DFT-r2SCAN gives CdHgZn4Se2Te4 (C2) a directional harmonic mean hole mass ⟨1/mh*⟩⁻¹ of 0.196 m_0, a highest phonon frequency at q = 0 for the cell used in the calculation of 195.6 cm-1 and an E_mix (ref. HgZn2SeTe2 and CdZn2SeTe2, both Imm2) of 0.044 meV/atom.

r2SCAN+D3(BJ) predicts that Be2Zn2SeS3 (C2) has a directional harmonic mean hole mass ⟨1/mh*⟩⁻¹ of 0.437 m_0.

DFT-r2SCAN gives CoAg3C6P6 (P-31m) a directional harmonic mean hole mass ⟨1/mh*⟩⁻¹ of 1.819 m_0.

rVV10 gives SiC2O4 (C2/c) (remark: doubtful) a directional harmonic mean hole mass ⟨1/mh*⟩⁻¹ of 3.456 m_0.

DFT-PBEsol predicts that HfSi2Ge3N8 (C2/m) has a directional harmonic mean hole mass ⟨1/mh*⟩⁻¹ of 0.479 m_0, a Voigt–Reuss–Hill shear modulus of 154.3 GPa, an isotropic Young's modulus in the Voigt–Reuss–Hill (VRH) scheme of 379.0 GPa, a highest phonon frequency at q = 0 for the cell used in the calculation of 868.8 cm-1, an E_mix (ref. Si3Ge3N8 and Hf3Ge3N8, both R-3m) of 110.4 meV/atom and a Poisson's ratio (Hill) of 0.228.

DFT-HSE06 predicts that Ag2ScGaSSe3 (P1) (remark: doubtful) has a directional harmonic mean hole mass ⟨1/mh*⟩⁻¹ of 1.029 m_0.

DFT-r2SCAN predicts that MgCd2Hg2Se5 (R3m) has a directional harmonic mean hole mass ⟨1/mh*⟩⁻¹ of 0.132 m_0.

rVV10 predicts that Ca2CdI6 (C2/m) has a directional harmonic mean hole mass ⟨1/mh*⟩⁻¹ of 0.576 m_0, a Voigt–Reuss–Hill shear modulus of 8.30 GPa, an isotropic Young's modulus in the Voigt–Reuss–Hill (VRH) scheme of 21.46 GPa and a Poisson's ratio (Hill) of 0.293.